hexagonal KLiAl2Sb2 (P-6m2) by hybrid DFT (HSE06) → calculated minimum direct band gap 1.37 eV
cubic NiAlSi (F-43m) by r²SCAN, for the best-conducting or the mean polarisation → ħω_p of the lowest plasmon (most conductive polarisation or polarisation average) 2.00 eV
hexagonal InGaSiO4 (P6_3), spin-unpolarized by DFT (r2SCAN) → density 4.25 g/cm³, cohesive energy of the solid 5.20 eV per atom
tetragonal Na2MgSiS4 (I-4) by hybrid DFT (HSE06) → calculated minimum direct band gap 4.69 eV